When one Cu atom filling a single Co vacancy 0.1 Å beneath the Co/Si-terminated (100) facet of CoSi is calculated with rev-vdW-DF2, the vertical offset of Cu above the highest atoms of the clean substrate is 0.06 Å, the Cu off-centering distance is 0.13 Å, the nearest Cu–Si separation is 2.33 Å, the nearest Cu–Co separation is 2.64 Å, the partial charge on Cu from Bader analysis is -0.15 e and the maximum host-atom displacement Δr_max is 0.11 Å.